Computed values

At the r2SCAN level, As on Ga's site near the interface of Al2O3 on As-terminated In0.5Ga0.5As(001) (8.4 Å into the In0.5Ga0.5As from interface 2, the lower As-terminated (001) face of In0.5Ga0.5As against Al2O3, at a site bonded to 4 As, Fermi level at the VBM of In0.5Ga0.5As, against grey As and α-Ga) (remark: one site in one model; not checked against measurements) shows a defect formation energy in charge state +2 of 1.99 eV, a defect formation energy in charge state +1 of 1.92 eV and a defect formation energy in charge state 0 of 2.14 eV.

According to PBE0-D3(BJ), the gas-phase reaction In(hmds)3 → In(hmds)2 + hmds (hmds: bis(trimethylsilyl)amido) (remark: not checked against measurements) has a reaction enthalpy for bond cleavage at 298 K of 339.0 kJ/mol and a ΔS(298 K, 1 bar) for the reaction of 273 J/(mol K).

According to r2SCAN + T-matrix and Boltzmann transport, Au on Si's site in beta-Si3N4 (P63/m) (charge -3, Au relaxed off the site, no free-carrier scattering, 1e20 defects/cm³, averaged over directions) (remark: this method missed its lab check on dopants that give free carriers; the defect's scattering is probably a little low; this method makes the pure crystal's conductivity far too high) has an extra thermal resistivity at T = 300 K of 21 m K/kW.

At the rev-vdW-DF2 level, NO* on Ru(10-11) (cell cross-section 0.93 nm^2) shows a work function at an adsorbate density of 7.6 nm⁻² of 6.38 eV, a layer-averaged Bader charge of the adsorbates at a surface density of 7.6 nm⁻² of -0.46 e, a work function at an adsorbate density of 8.6 nm⁻² of 6.45 eV, a layer-averaged Bader charge of the adsorbates at a surface density of 8.6 nm⁻² of -0.49 e, a work function at an adsorbate density of 9.7 nm⁻² of 6.35 eV and a layer-averaged Bader charge of the adsorbates at a surface density of 9.7 nm⁻² of -0.41 e.

At the r2SCAN on r2SCAN+rVV10 geometries level, one He atom in low-density amorphous SiO2 (most stable site in a single supercell, center 3.09 Å from the nearest unperturbed host atom, shortest guest–host distance d(He–O) = 3.10 Å) (remark: not checked against measurements; the glass is a bond-switching model) shows a ΔE_sol (free gas → dissolved state, negative if exothermic) of -0.01 eV.

According to r2SCAN + Landauer transport, B-decorated Σ3 (111)[1-10] STGB of BCC Mo (interstitial, 1.45 solute atoms/nm²) (remark: this method missed its lab check on pure metals' clean boundaries) has a solute-induced increase in specific grain boundary resistance of -0.003 fΩ m², a resistance–area product (RA) of 0.782 fΩ m², an average electron reflection coefficient of 48.6 % and a Landauer conductance divided by cross-sectional area of 0.6220 ×10¹⁵ S/m².

At the RPBE//rev-vdW-DF2 level, the reaction Al(Me-amd)(CH3)2* → Al(CH3)2* + Me-amd* on Al-terminated RuAl(100) (Me-amd: N,N'-dimethylacetamidinate) (remark: this method puts whole depositions too far uphill) shows a reaction energy with each species adsorbed separately of -0.42 eV.

At the harmonic transition-state theory on RPBE//rev-vdW-DF2 level, the elementary step Si2H6* → SiH3SiH2* + H* on Cl-covered Rh(111) with 4.0 preadsorbed Cl atoms per nm² (cell cross-section 1.01 nm^2) (remark: any barrier to entering the layer is left out; the saddle is mainly another motion than the bond's breaking) shows a common logarithm of the reaction probability per surface collision from the gas phase at 300 °C, layer blocking not included of -7.2.

According to rev-vdW-DF2, W(CH3C(CH2)(CH3)N)((CH3)3CN) adsorbed on Si-terminated tetragonal WSi2(112) has a longest C-N bond length in the adsorbate of 1.49 angstrom.

According to r2SCAN with spin–orbit coupling, marcasite-type CoSb2 (structure optimized with r2SCAN, axes chosen so that b > a > c) has an average Fermi velocity of 5.05 ×10⁵ m/s.

According to PBE0-D3(BJ)//ωB97X-D3(BJ), the gas-phase dissociative electron attachment e⁻ + ZnCl(O2CH) → ZnCl + O2CH⁻ (remark: not checked against measurements) has a minimum energy thermochemically required for the reaction at 0 K of 0.86 eV.

According to ωB97M-V//ωB97X-D3(BJ), gaseous InH2(NCMe) (name: (acetonitrile)dihydridoindium) (remark: not checked against measurements) has an AIE of 5.31 eV.

At the CCSD(T)//ωB97X-D3(BJ) level, the gas-phase dissociative ionization e⁻ + SO2Br2 → SOBr2 + O⁺ + 2 e⁻ (remark: not checked against measurements) shows a minimum energy thermochemically required for the reaction at 0 K of 17.43 eV.

According to r2SCAN+rVV10, Mg-Mo co-doped wurtzite GaN with 25% Mg and 8.33% Mo on the cation sites (σ = 0, single SQS configuration, Ga32Mg12Mo4N48) (remark: this method missed its lab check; the gap is narrow, which makes responses unsure) has an electronic dielectric constant in the basal plane of 6.26 and a high-frequency dielectric constant parallel to the c axis of 6.42.

According to r2SCAN, interfacial Si in the Rh(111)/N-TaN(0001) coincidence interface (N-terminated TaN, WC structure type) (one solute atom per 1.00 nm², with TaN strained 1.5% and 1.5% to fit a 16:13 surface-cell match at 13.9° rotation) (remark: this method missed its lab check; an idealized interface, with no sites tried inside the TaN; the host has moments that may be an artifact; the fracture surfaces are metastable) has a Rice-Wang change in work of separation per solute atom, solute on the Rh fracture surface (negative if embrittling) of -0.32 eV and a change in ideal work of separation per area, solute remaining on the Rh surface of -0.05 J/m2.

According to harmonic transition-state theory on rev-vdW-DF2, the reaction HF* → F* + H* on Ni-terminated δ-Ni2Si(100) (axes b < a < c) (remark: this method missed its lab check on barriers) has a lg(k_fwd/s⁻¹) at 200 °C of 8.0, a lg(k_fwd/s⁻¹) at 300 °C of 8.6, a lg(k_fwd/s⁻¹) at 400 °C of 9.1, a log10 of the reverse rate constant in s⁻¹ at 300 °C, per site at unit coverages of 1.9 and a log10 of the reaction probability per incident gas molecule at 300 °C of -3.3.